Calculations on Nb2RuAg (P4/mmm) with DFT-PBEsol yield a volume per atom of 16 A^3/atom. Calculations on Sn3Sb2Se6 (P-31m) with r²SCAN-L yield a mean density of states in a window of roughly ±0.4 eV centred on E_F of 0.141 states/eV per atom. With DFT (r2SCAN), we obtain for GaInLu₃N₅ (Imm2, #44) a formation energy from the elements of -1.2 eV atom⁻¹. Calculations on ZnPd₂Ta₃ (P4mm, #99) with MACE-MPA-0 (machine-learned potential) yield a lowest q = 0 optical phonon frequency ν_opt (minus sign if imaginary) of 52.44 1/cm. Calculations on ordered MgS₀.₂₅Se₀.₇₅ (R3m, #160) with MACE-MPA-0 (machine-learned potential) yield a volume per atom of 26 A^3/atom. With PET-MAD-S 1.6 (machine-learned potential), we obtain for RuVNb (I4mm, #107) an elastic stiffness c44 of 88.05 GPa, a Poisson's ratio (Voigt–Reuss–Hill average) of 0.305, a longitudinal sound velocity v_l (polycrystalline) of 5.834 km/s, a polycrystalline transverse sound velocity of 3.089 km/s and a Debye characteristic temperature from elastic data of 417.3 K. Calculations on Sr₂SbBr (R3̄m, #166) with DFT (r2SCAN) yield a one-third of the trace of the high-frequency dielectric tensor of 5.568 and a direction-averaged n(0) of 2.360. With PET-OMAD-S (machine-learned potential), we obtain for Zn₄Hg₂S₃Te₃ (P3m1, #156) (remark: without LO-TO splitting) a highest Γ-point phonon frequency of 316 1/cm. With DFT-PBEsol, we obtain for Ni₃Ba (R3̄m, #166) (+2% strain applied along the [0001] axis) a volume per atom of 19 A^3/atom. With SCAN+rVV10, we obtain for Ti₃STe₅ (P3m1, #156) a formation energy from the elements of -0.9 eV atom⁻¹. With DFT-PBEsol, we obtain for Ga2AlPBi2 (I-4m2) a volume per atom of 28 A^3/atom. Calculations on Fe₅W₃ (P4/mmm, #123) (pressurized to 3 GPa) with DFT (LDA) yield a volume per atom of 12 A^3/atom.